Calculations on hexagonal Re₄Os₃B₃ (rhenium osmium boride) in P6₃mc with DFT (r2SCAN) yield a volume of 11.8 Å³/atom.